r²SCAN gives the (012) GeH2Rb2 surface (space group P-1, triclinic) a specific surface energy of 0.14 J m⁻².
r²SCAN+U predicts that the (010) beta-bismuth ferrite surface (space group Pnma, orthorhombic) has a specific surface energy of 0.90 J m⁻².
r²SCAN+D4 predicts that the (110) surface of ZrTe3 (space group Cmcm) has a specific surface energy of 0.11 J m⁻².
r²SCAN gives the (0001) Cl6GeHf surface (space group R3, rhombohedral) a specific surface energy of 0.02 J m⁻².
r²SCAN gives the (10-15) C3SiTi4 MAX phase surface a specific surface energy of 2.93 J m⁻².
r²SCAN gives the (311) magnesium niobate surface (space group Pbcn, orthorhombic) a specific surface energy of 1.09 J m⁻².
r²SCAN gives the (10-11) surface of KNa2AlF6 (space group R3) (remark: perhaps lowered by a distortion) a specific surface energy of 0.95 J m⁻².
GGA-PBEsol gives the (130) Ga2MoSnTa8 surface (space group Cccm, orthorhombic) a specific surface energy of 2.42 J m⁻².
r²SCAN+rVV10 predicts that the (110) Ga2I3Tl surface (space group P2_1/m, monoclinic) has a specific surface energy of 0.26 J m⁻².
r²SCAN gives the (0001) Co4Ga5Pt surface (space group R-3m, rhombohedral) a specific surface energy of 1.55 J m⁻².
r²SCAN predicts that the (001) Al3Cs3O16SiTi4 surface (space group P-42m, tetragonal) (remark: perhaps lowered by a distortion) has a specific surface energy of 1.71 J m⁻².
r²SCAN+rVV10 predicts that the (10-2) face of uzonite (tetraarsenic pentasulfide) has a specific surface energy of 0.18 J m⁻².